formula & symmetry & system & method & remark & result \\
\hline
CuCrGe$_2$O$_6$ & R3 & Ti incorporated on the Cr sublattice, 1 in 4 & DFT (PBE) & - & net spin magnetization integrated over the cell 10 μB; largest atomic spin magnetic moment 2.564 μB \\
MgZnO$_2$ & P3m1 & Ni incorporated on the Zn sublattice, 1 in 9 & r2SCAN meta-GGA & - & net spin magnetization integrated over the cell 2 μB; largest atomic spin magnetic moment 1.620 μB \\
ScSi$_2$NbTe$_8$ & Cm & neutral Si-site vacancy (next to 1 Nb and 3 Te), 36-atom cell & RPBE & doubtful & net spin magnetization integrated over the cell 0.126 μB; largest atomic spin magnetic moment 0.090 μB \\
sulvanite-type Cu$_3$TaSe$_4$ & - & neutral Cu-on-Ta antisite defect, 32-atom cell & r2SCAN meta-GGA & - & net spin magnetization integrated over the cell 2 μB; largest atomic spin magnetic moment 0.253 μB \\
WMoSSe3 & P3m1 & neutral Mo-on-S antisite, 24-atom cell & DFT-LDA & - & net spin magnetization integrated over the cell 2 μB; largest atomic spin magnetic moment 1.685 μB \\
BaI$_2$ & P$\bar{6}$2m & Se incorporated on the I sublattice (4-fold site), 5.56% Se & DFT (PBE) & - & net spin magnetization integrated over the cell 1 μB \\
KYS$_2$ & R$\bar{3}$m & As incorporated on the S sublattice, 12.5% As & r2SCAN meta-GGA & - & net spin magnetization integrated over the cell 0.999 μB; largest atomic spin magnetic moment 0.323 μB \\
InGaMgO$_4$ & R3m & neutral Ga-site vacancy, 28-atom cell & DFT (PBEsol) & - & net spin magnetization integrated over the cell 3.001 μB; largest atomic spin magnetic moment 0.517 μB \\
Ga6Al2TeSe7 & P3m1 & Si substituting for Al (site 2 of 2), 25% Si & DFT-LDA & doubtful & net spin magnetization integrated over the cell 0.001 μB; largest atomic spin magnetic moment 0.000 μB \\
BaTiO3 & Amm2 & neutral Ti vacancy, 30-atom cell & DFT (PBE) & - & net spin magnetization integrated over the cell 4 μB; largest atomic spin magnetic moment 0.399 μB \\
TiO$_2$-B & - & N incorporated on the O sublattice (site 3 of 4), 6.25% N & r2SCAN meta-GGA & - & net spin magnetization integrated over the cell 1 μB; largest atomic spin magnetic moment 0.588 μB \\
GeSiS$_4$ & I$\bar{4}$ & B incorporated on the Ge sublattice, 1 in 5 & RPBE & doubtful & net spin magnetization integrated over the cell 0.998 μB \\